Simulation summary

Compound; Space group; System; Functional; Remark; Result
As₂CaCu₄; P4₂/mnm; constrained to the CaCu₄P₂ lattice; rev-vdW-DF2; -; D(E) averaged from about 0.4 eV below to about 0.4 eV above E_F 0.221 states/eV per atom
LiAuH2S2; Pm; at 12 GPa; GGA-PBEsol; -; calculated direct gap E_g,dir 1.003 eV
Pd₄SnU; F-43m; -; GGA-PBEsol; -; "spin polarization ratio near the Fermi energy 60.54 %; Hill-averaged shear modulus G_H 52.87 GPa; isotropic Young's modulus in the Voigt–Reuss–Hill (VRH) scheme 143.1 GPa; C44 65.39 GPa; polycrystalline shear wave velocity 2.066 km/s; θ_D from the mean sound velocity 266.6 K"
Cu₃PdSr₄; Pmm2; -; vdW-DF-cx; -; D(E) averaged from about 0.2 eV below to about 0.2 eV above E_F 0.480 states/eV per atom
cubic double perovskite barium zinc tungstate; -; -; r2SCAN meta-GGA; -; calculated direct gap E_g,dir 3.499 eV
LaO₆RuSr₂; P-1; -; r2SCAN meta-GGA; -; V/N 14.8 Å^3/atom
CoMo₂Rh; P4/mmm; -; MACE-MPA-0 (machine-learned potential); -; bulk modulus K 272 GPa
Mg2HgCdSe4; P3m1; -; HSE06 hybrid DFT; -; "lattice parameter a 4.294 Å; unit-cell edge length c 13.92 Å; mass per unit volume 5.062 g/cm3; average distance from each atom to its closest neighbor 2.604 Å"
Sr4Al2Ge2BiAs; Pm; -; GGA-PBEsol; -; enthalpy of formation -0.56 eV/atom
Li₄FeN₂ (lithium nitridoferrate(II)); Immm; -; HSE06 hybrid DFT; doubtful: this method may have relaxed the cell to another structure than the given one; calculated VBM–CBM gap 0.00 eV
CoSi₂ (cobalt disilicide); Pnnm; -; vdW-DF-C09; -; D(E) averaged from about 0.4 eV below to about 0.4 eV above E_F 0.464 states/eV per atom
CsMnO₄Rb₂; I-42m; -; HSE06 hybrid DFT; -; net magnetic moment μ 0.25 μB per atom
Rh3Ni3Cu2Al8; P4/mmm; -; HSEsol; -; calculated VBM–CBM gap 0.00 eV
ordered Sr₀.₈Ca₀.₂Te; R-3m; -; TM; -; directionally averaged hole effective mass (harmonic mean) 0.374 m0
C₁₄H₄S₁₂; P-1; +1% strain applied along the [010] axis; r²SCAN+D3(BJ); -; "directionally averaged hole effective mass (harmonic mean) 1.853 m0; strain energy 0.105 meV per atom; uniaxial stress (+ tensile, − compressive) 0.178 GPa"
Bi₂MgSr₂; Cmc2₁; -; GGA-PBEsol; -; effective mass of electrons 0.06 m0